Calculated properties

InGaPSb (space group Cm) was studied in DFT (PBEsol), where its mean distance from Sb to its 4 nearest neighbours equals 2.711 Å.